Computed values

SevenNet-0+D3(BJ) (machine-learned potential) run on OSb2Se2 in P4/nmm, #129, -3% uniaxial deformation along [100], cell otherwise fixed finished: energy relative to the unstrained cell = 7.024 meV/atom, uniaxial stress, positive in tension = -3.438 GPa
HSE06@PBE run on O4PbSn3, 2D slab, in-plane uniaxial ε = +1.6%, ⊥ shortest lattice translation finished: calculated band gap = 3.55 eV
PBEsol run on ordered Si0.25Ge0.75 in P-4m2, #115, (001) plane strained biaxially by -2% finished: strain normal to the (001) plane = 1.523 %
MACE-MPA-0 (machine-learned potential) run on BaO2SeSn in P4/mmm, #123 finished: shear modulus (Hill average) = 42.56 GPa, Young's modulus (Hill average) = 107.3 GPa, elastic constant C11 = 147.3 GPa, elastic constant C12 = 76.92 GPa, elastic constant C13 = 26.26 GPa, elastic constant C33 = 129.8 GPa